DFT results

* amorphous mixed oxide of indium, gallium and zinc in the atomic proportions 1:2:1, Ga atom (bonded to 4 O; 3.80 Å from the defect) at an O vacancy holding two H (charge +2; as one H on metal and a hydroxyl; the missing O was bonded to 1 In, 2 Ga and 1 Zn; nearest metals Zn at 1.8 Å, In at 2.0 Å, Ga at 2.4 Å, Ga at 2.8 Å and Ga at 3.2 Å): HSE06 on r²SCAN geometries (remark: such values missed their lab check; a learned potential made the glass; includes a lasting rearrangement of the glass) ⁷¹Ga quadrupole coupling constant (C_Q) 11.2 MHz